Task: estimate the r2SCAN result for HgAuPd2 (space group P4/mmm).
Answer: shear modulus of elasticity 37 GPa and tensile modulus 103 GPa

Q: What does HSE06 give for ordered Ga0.2Al0.8As (space group Cmc21)?
A: The theoretical band gap is 2.28 eV.

Task: estimate the HSE06 result for chalcopyrite InAlAs2 (space group I-42d).
Answer: mean atomic volume 25.4 Å^3/atom

Q: What does r2SCAN give for the (211) surface of CuAlSi2As4 (space group I-4)?
A: The surface energy per unit area is 0.86 J m⁻².

Q: What does r2SCAN give for MnTiSi (space group P-62m)?
A: The enthalpy of formation is -0.67 eV/atom.

Task: estimate the derived from HSE06, and from the study of a defect (r2SCAN, against HSE06's band edges) result for Na on Sr's site in Sr5Bi2SnO12 (space group P21/c).
Answer: ΔE between dopant acceptor level EA and nearest band edge 1.01 eV

Q: What does r2SCAN+rVV10 give for SnSr3Se2S2 (space group P31)?
A: The magnetic moment is 0.00 Bohr magnetons per atom.

Task: estimate the r2SCAN+rVV10 result for SrBa2TeO6 (space group C2/m).
Answer: theoretical band gap 4.34 eV

Q: What does G₀W₀@r2SCAN give for BaNaB5O9 (space group P21/c)?
A: The smallest vertical quasi-particle gap at the G₀W₀ level with an r²SCAN reference is 8.21 eV and the r2SCAN-based G0W0 direct–fundamental gap difference is 0.01 eV.

Q: What does r2SCAN give for NiTi (space group Pnma)?
A: The magnetic moment is 0.00 Bohr magnetons per atom.

Task: estimate the r2SCAN result for IrRh15As8 (space group P-42m).
Answer: magnetic moment 0.00 Bohr magnetons per atom

Task: estimate the the study of adsorption in HSE06 (starting from r2SCAN's structures) result for the (110) surface of AgCuMgSiS4 (space group I-4) (slab: large).
Answer: ΔE_ads(H2O) at the HSE06 level -1.68 eV

Task: estimate the r2SCAN result for the (11-20) surface of NdMo6O2S6 (space group R-3) (remark: on (11−20), next to Mo and S).
Answer: Ea(H2(g) dissociative adsorption, r2SCAN) 0.43 eV, dissociation barrier of adsorbed H2 (r2SCAN) 0.76 eV, r2SCAN transition-state energy for H2 dissociation 0.43 eV and EFS(H2 dissociation, adjacent fragments, r²SCAN) 0.39 eV

Q: What does r2SCAN give for YAlO3 (space group C2/c)?
A: The theoretical density is 5.36 g/cc and the formation energy with respect to competing phases is 12 meV atom⁻¹.
Experimentally, YAlO3 (orthorhombic, Pnma) has a density of 5.35 g/cm³ (single crystal, undoped).

Task: estimate the r2SCAN+U result for Rb2UBr6 (space group P21/c).
Answer: K0 7 GPa

Q: What does r2SCAN+rVV10 give for CuAc2CsTeSe3 (space group Cmcm)?
A: The magnetic moment is 0.00 Bohr magnetons per atom.